First-principles data

We ran PBEsol ΔSCF on r²SCAN+rVV10 geometries on a surface Hf atom (bonded to 5 O and F, and to F of the adsorbate; 3.2 Å below the adsorbate-free surface's top heavy atom) beside reacted ClF3 (split into ClF2 (on Hf) and F (on Hf)) on a-HfO2 (6.7 F/nm²) (at a coverage of 0.84/nm²) (remark: its lab check passed, but had no case like this; one small patch, and a learned potential made the glass; the surface is metastable, as it has a lower form; other products may be lower; less sure for a transition metal in a compound) and found that its binding energy offset of the hafnium 4f7/2 photoemission peak from the substrate's own peak is 0.59 eV.